Crystal; System; Theory; Remark; Result
clean W(110) surface; "reaction [C4H9S]* + Ru(EtCp)2 → EtCp* + [C4H9S]Ru(EtCp) (Ru(EtCp)2 = bis(ethylcyclopentadienyl)ruthenium) at a full inhibitor layer of butanethiol (bound by BuSH → C4H9S* + ½ H2; 6.1 per nm²), simulation cell cross-section 1.48 nm²"; r²SCAN+rVV10; "not checked against measurements; an inhibitor lifts off the surface, over an unknown barrier; from a constrained structure, not a true saddle; its electronic state is in doubt"; "transition-state energy (relative to the separated reactants) 7.74 eV; activation barrier (from the adsorbed state) 8.19 eV"
clean Ru(0001) surface; "reaction Ru(acac)3 → Ru(acac)2* + acac* (Ru(acac)3 = tris(acetylacetonato)ruthenium) at a full inhibitor layer of acetic acid (bound by AcOH → C2H3O2* + ½ H2; 7.6 per nm²), simulation cell cross-section 1.57 nm²"; optB88-vdW//r²SCAN+rVV10; "not checked against measurements; a surface atom is drawn up, over an unknown barrier; from a constrained structure, not a true saddle"; "transition-state energy (relative to the separated reactants) 4.60 eV; activation barrier (from the adsorbed state) 5.48 eV; shift of the transition-state energy by the inhibitor (inhibited less uninhibited surface, each at its best site) 7.51 eV"
clean Cu(111) surface; "reaction AlEt3 → C6H14Al* + H* (by C-H scission; AlEt3 = triethylaluminium) at a full inhibitor layer of aniline (bound by aniline → C6H6N* + ½ H2; 5.4 per nm²), simulation cell cross-section 1.48 nm²"; r²SCAN+rVV10; "not checked against measurements; from a constrained structure, not a true saddle"; "transition-state energy (relative to the separated reactants) 3.65 eV; activation barrier (from the adsorbed state) 4.19 eV; shift of the transition-state energy by the inhibitor (inhibited less uninhibited surface, each at its best site) 4.12 eV"
a-HfO2 with an OH site density of 6.7 sites/nm²; "reaction O-H* + Y(MeCp)3 → O-Y(MeCp)2* + MeCpH (Y(MeCp)3 = tris(methylcyclopentadienyl)yttrium) at a full inhibitor layer of butanethiol (bound by BuSH + OH* → C4H9S* + H2O; 3.3 per nm²), simulation cell cross-section 1.19 nm²"; r²SCAN+rVV10; "not checked against measurements; a spectator ligand has slipped on or left its metal; a surface atom is drawn up, over an unknown barrier; an unconfirmed saddle; one patch of a glass that a learned potential made"; "transition-state energy (relative to the separated reactants) 1.29 eV; shift of the transition-state energy by the inhibitor (inhibited less uninhibited surface, each at its best site) 2.28 eV"
bare TiN(100) surface; "reaction [CH3O3S]* + MoCl5 → Cl* + [CH3O3S]MoCl4* at a full inhibitor layer of methanesulfonic acid (bound by MeSO3H → CH3SO3* + ½ H2; 5.6 per nm²), simulation cell cross-section 1.78 nm²"; rev-vdW-DF2//r²SCAN+rVV10; "not checked against measurements; from a constrained structure, not a true saddle"; transition-state energy (relative to the separated reactants) 3.86 eV
a-SiO2 with an OH site density of 4.1 sites/nm²; "reaction O-H* + Mo(MeCp)(CO)2(NO) → O-Mo(CO)2(NO)* + MeCpH (Mo(MeCp)(CO)2(NO) = dicarbonyl(methylcyclopentadienyl)(nitrosyl)molybdenum) at a full inhibitor layer of bis(dimethylamino)dimethylsilane (bound by SiMe2(NMe2)2 + H* → SiC4H12N* + C2H7N; 2.1 per nm²), less one molecule per cell,, simulation cell cross-section 1.45 nm²"; HSE06-D3(BJ)//r²SCAN+rVV10; "not checked against measurements; a higher saddle may lie on the way; an unconfirmed saddle; one patch of a glass that a learned potential made; the reference layer relaxed to a lower form; the slab has a lower form"; "transition-state energy (relative to the separated reactants) 0.94 eV; activation barrier (from the adsorbed state) 1.79 eV; shift of the transition-state energy by the inhibitor (inhibited less uninhibited surface, each at its best site) 0.39 eV"
amorphous MoO3 with 4.1 × 10¹⁴ OH/cm² (model of Mo native oxide); "reaction MoCl5 → MoCl4* + Cl* at a full inhibitor layer of bis(dimethylamino)dimethylsilane (bound by SiMe2(NMe2)2 + H* → SiC4H12N* + C2H7N; 2.0 per nm²), less one molecule per cell,, simulation cell cross-section 1.46 nm²"; HSE06-D3(BJ)//r²SCAN+rVV10; "not checked against measurements; its electronic state is in doubt; one patch of a glass that a learned potential made; the reference layer relaxed to a lower form; the top may be a constrained point on the way into the layer"; "transition-state energy (relative to the separated reactants) -0.43 eV; activation barrier (from the adsorbed state) 1.00 eV; shift of the transition-state energy by the inhibitor (inhibited less uninhibited surface, each at its best site) -0.01 eV"
Mo(110), with half a layer of O in threefold hollows (2×1); "reaction MoO2Cl2 → MoOCl2* + O* at a full inhibitor layer of butanethiol (bound by BuSH → C4H9S* + ½ H2; 5.0 per nm²), less one molecule per cell,, 1.82 nm² cell"; r²SCAN+rVV10; "not checked against measurements; from a constrained structure, not a true saddle; the inhibitors move aside, over an unknown barrier; the reference layer relaxed to a lower form; the top may be a constrained point on the way into the layer"; "transition-state energy (relative to the separated reactants) -0.21 eV; shift of the transition-state energy by the inhibitor (inhibited less uninhibited surface, each at its best site) 1.98 eV"
a-Al2O3 with an OH site density of 7.2 sites/nm²; "reaction O-H* + AlMe2(OiPr) → O-AlMe2* + iPrOH (AlMe2(OiPr) = isopropoxodimethylaluminium) at a full inhibitor layer of aniline (bound by aniline + OH* → C6H6N* + H2O; 4.5 per nm²), less one molecule per cell,, simulation cell cross-section 1.11 nm²"; optB88-vdW//r²SCAN+rVV10; "not checked against measurements; one patch of a glass that a learned potential made; the slab has a lower form; the top may be a constrained point on the way into the layer"; "transition-state energy (relative to the separated reactants) 0.07 eV; shift of the transition-state energy by the inhibitor (inhibited less uninhibited surface, each at its best site) 2.47 eV"
distorted cubic TaN(100), bare; "reaction [C2H5O]* + Hf(NMe2)4 → NMe2* + [C2H5O]Hf(NMe2)3 (Hf(NMe2)4 = tetrakis(dimethylamido)hafnium) at a full inhibitor layer of ethanol (bound by EtOH → C2H5O* + ½ H2; 7.8 per nm²), less one molecule per cell,, simulation cell cross-section 1.54 nm²"; rev-vdW-DF2//r²SCAN+rVV10; "not checked against measurements; a structure isn't fully relaxed; from a constrained structure, not a true saddle; its electronic state is in doubt; the ideal slab's distortion is peculiar to this cell"; "transition-state energy (relative to the separated reactants) 4.55 eV; activation barrier (from the adsorbed state) 5.13 eV"
Ru(0001) surface covered by disordered RuO2 with 3.8 OH/nm² (Ru native-oxide model); reaction O-H* + AlMe3 → O-AlMe2* + CH4 (AlMe3 = trimethylaluminium), simulation cell cross-section 1.57 nm²; RPBE//r²SCAN+rVV10; "r2SCAN+rVV10 missed its lab check on barriers; a higher saddle may lie on the way; its electronic state is in doubt; one patch of a glass that a learned potential made; the reference surface relaxed to a lower form"; transition-state energy (relative to the separated reactants) -0.39 eV
hydroxylated w-ZnO(0001) with 5.6 bridging OH nm⁻²; "reaction O-[C3H9Si]* + Ru(EtCp)2 → O-Ru(EtCp)* + [C3H9Si]EtCp (Ru(EtCp)2 = bis(ethylcyclopentadienyl)ruthenium) at a full inhibitor layer of (dimethylamino)trimethylsilane (bound by SiMe3(NMe2) + H* → SiC3H9* + C2H7N; 2.8 per nm²), simulation cell cross-section 1.44 nm²"; rev-vdW-DF2//r²SCAN+rVV10; "not checked against measurements; from a constrained structure, not a true saddle; the polar slab has an unscreened field"; "transition-state energy (relative to the separated reactants) 5.55 eV; activation barrier (from the adsorbed state) 6.00 eV"
adsorbate-free (010) face of NiSi (Miller indices referred to the Pnma cell with b shortest); "reaction MoO2Cl2 → MoOCl2* + O* at a full inhibitor layer of (dimethylamino)trimethylsilane (bound by SiMe3(NMe2) → SiC5H14N* + ½ H2; 0.9 per nm²), simulation cell cross-section 1.13 nm²"; rev-vdW-DF2//r²SCAN+rVV10; "not checked against measurements; from a constrained structure, not a true saddle; the slab has a lower form"; "transition-state energy (relative to the separated reactants) -2.35 eV; shift of the transition-state energy by the inhibitor (inhibited less uninhibited surface, each at its best site) -0.71 eV"
clean Co(0001) surface; "reaction CoCp(CO)2 → Co(CO)2* + C5H5* (CoCp(CO)2 = dicarbonyl(cyclopentadienyl)cobalt) at a full inhibitor layer of butanethiol (bound by BuSH → C4H9S* + ½ H2; 6.1 per nm²), simulation cell cross-section 1.47 nm²"; optB88-vdW//r²SCAN+rVV10; "not checked against measurements; the inhibitors move aside, over an unknown barrier; the top may be a constrained point on the way into the layer"; "transition-state energy (relative to the separated reactants) 3.63 eV; shift of the transition-state energy by the inhibitor (inhibited less uninhibited surface, each at its best site) 5.71 eV"
clean Ir(111) surface; "reaction MoO2Cl2 → MoO2Cl* + Cl* at a full inhibitor layer of (dimethylamino)trimethylsilane (bound by SiMe3(NMe2) → SiC5H14N* + ½ H2; 1.9 per nm²), simulation cell cross-section 1.59 nm²"; r²SCAN+rVV10; "not checked against measurements; from a constrained structure, not a true saddle; the inhibitors move aside, over an unknown barrier; the top may be a constrained point on the way into the layer"; "transition-state energy (relative to the separated reactants) -0.29 eV; shift of the transition-state energy by the inhibitor (inhibited less uninhibited surface, each at its best site) 2.12 eV"
hydroxylated (0001) surface of hexagonal La2O3 with 10.0 OH groups per nm²; "reaction [C4H9S]* + HfCl4 → Cl* + [C4H9S]HfCl3 at a full inhibitor layer of butanethiol (bound by BuSH + OH* → C4H9S* + H2O; 5.8 per nm²), simulation cell cross-section 1.20 nm²"; rev-vdW-DF2//r²SCAN+rVV10; "not checked against measurements; a higher saddle may lie on the way; from a constrained structure, not a true saddle; other bonds change too; the slab has a lower form; the surface has many forms, and lower ones may exist"; "transition-state energy (relative to the separated reactants) 2.20 eV; activation barrier (from the adsorbed state) 2.51 eV"
clean Rh(111) surface; "reaction [C6H6N]* + Ru(tmm)(CO)3 → [C6H6N]Ru(tmm)(CO)2* + CO (Ru(tmm)(CO)3 = tricarbonyl(trimethylenemethane)ruthenium) at a full inhibitor layer of aniline (bound by aniline → C6H6N* + ½ H2; 3.0 per nm²), simulation cell cross-section 0.99 nm²"; optB88-vdW//r²SCAN+rVV10; "not checked against measurements; an unconfirmed saddle; its electronic state is in doubt; r2SCAN+rVV10's magnetism here may be an artefact"; "transition-state energy (relative to the separated reactants) 0.94 eV; activation barrier (from the adsorbed state) 1.85 eV"
Cu2O(100) with 5.6 bridging OH per 100 Å² (model for the native oxide on copper); "reaction O-H* + HfCl4 → O-HfCl3* + HCl at a full inhibitor layer of bis(dimethylamino)dimethylsilane (bound by SiMe2(NMe2)2 + H* → SiC4H12N* + C2H7N; 1.4 per nm²), less one molecule per cell,, simulation cell cross-section 1.43 nm²"; optB88-vdW//r²SCAN+rVV10; "not checked against measurements; from a constrained structure, not a true saddle; the true top may be higher"; "transition-state energy (relative to the separated reactants) -1.02 eV; activation barrier (from the adsorbed state) 0.65 eV; shift of the transition-state energy by the inhibitor (inhibited less uninhibited surface, each at its best site) -0.34 eV"
m-ZrO2(-111) hydroxylated with 4.5 bridging OH nm⁻²; "reaction Zr(NMe2)4 → Zr(NMe2)3* + NMe2* (Zr(NMe2)4 = tetrakis(dimethylamido)zirconium) at a full inhibitor layer of aniline (bound by aniline + OH* → C6H6N* + H2O; 2.3 per nm²), less one molecule per cell,, simulation cell cross-section 1.33 nm²"; r²SCAN+rVV10; not checked against measurements; "transition-state energy (relative to the separated reactants) -1.60 eV; activation barrier (from the adsorbed state) 0.55 eV; shift of the transition-state energy by the inhibitor (inhibited less uninhibited surface, each at its best site) 0.04 eV"
a-InGaZnO4 with an OH site density of 6.9 sites/nm²; reaction Ru(PhEt)(Et-chd) → Ru(PhEt)* + Et-chd (Ru(PhEt)(Et-chd) = (1-ethyl-1,4-cyclohexadiene)(ethylbenzene)ruthenium), simulation cell cross-section 1.16 nm²; r²SCAN+rVV10; "this method missed its lab check on barriers; a lower path may exist; one patch of a glass that a learned potential made; the saddle may be that of another motion; the slab has a lower form"; transition-state energy (relative to the separated reactants) 0.36 eV
amorphous Si3N4 with 4.3 F and 4.3 NH per nm²; reaction N-H* + Ru(PhEt)(Et-chd) → N-Ru(Et-chd)(PhEt·H)* (Ru(PhEt)(Et-chd) = (1-ethyl-1,4-cyclohexadiene)(ethylbenzene)ruthenium), 1.16 nm² cell; ωB97M-V//r²SCAN+rVV10; "r2SCAN+rVV10 missed its lab check on barriers; a higher saddle may lie on the way; a lower path may exist; its edge-sharing tetrahedra may be unusually reactive; one patch of a glass that a learned potential made; the slab has a lower form"; transition-state energy (relative to the separated reactants) 1.70 eV